First-principles data

compound, space group, system, theory, result
Re1 Ta1, "Cmmm, no. 65", -0.5% strain applied along the [010] axis, LDA, maximum distance from Ta to its first-shell neighbors 2.740 angstrom; mean lateral strain ε_lat 0.144 %
Al4 Ta1 Ti1, "Amm2, no. 38", -3% strain applied along the [010] axis, PBEsol, maximum distance from Ta to its first-shell neighbors 2.970 angstrom; mean lateral strain ε_lat 0.887 %
ordered Ta₀.₄Nb₀.₆C, "Immm, no. 71", +0.75% strain applied along the [100] axis, r2SCAN, maximum distance from Ta to its first-shell neighbors 2.242 angstrom; mean lateral strain ε_lat -0.167 %
Ta3 V1, "P2/m, no. 10", ε_biax = +0.8% in the (001) plane, PBEsol, maximum distance from Ta to its first-shell neighbors 3.312 angstrom; out-of-plane strain ε⊥ for the (001) orientation -0.929 %
La1 O8 Ta2 Y1, "C2, no. 5", ε_biax = -2.4% in the (100) plane, PBEsol, maximum distance from Ta to its first-shell neighbors 1.956 angstrom; out-of-plane strain ε⊥ for the (100) orientation 1.911 %
ordered Ta₀.₁₂₅Nb₀.₈₇₅N, "Pmm2, no. 25", +3% strain applied along the [010] axis, r2SCAN, maximum distance from Ta to its first-shell neighbors 2.222 angstrom; mean lateral strain ε_lat -0.533 %
S4 Sb1 Ta1, "Cm, no. 8", at p = 4.5 GPa, PBE+D3(BJ), maximum distance from Ta to its first-shell neighbors 2.478 angstrom; relative volume variation -9.329 %
C4 Ta2 Ti1 V1, "C2/m, no. 12", +1.2% strain applied along the [010] axis, PBEsol, maximum distance from Ta to its first-shell neighbors 2.206 angstrom; mean lateral strain ε_lat -0.275 %
weberite-type Y₃TaO₇, "C222₁, no. 20", -2% strain applied along the [010] axis, PBEsol, maximum distance from Ta to its first-shell neighbors 2.016 angstrom; mean lateral strain ε_lat 0.569 %
C1 Si1 Sn1 Ta1, "Pmm2, no. 25", at p = 5 GPa, PBE, maximum distance from Ta to its first-shell neighbors 3.029 angstrom; relative volume variation -3.885 %
Ru2 Ta1 W1, "Pmmm, no. 47", at p = 10 GPa, PBEsol, maximum distance from Ta to its first-shell neighbors 2.854 angstrom; relative volume variation -3.100 %
C4 Ta3 W1, "C2/c, no. 15", +1.6% strain applied along the [100] axis, LDA, maximum distance from Ta to its first-shell neighbors 2.234 angstrom; mean lateral strain ε_lat -0.388 %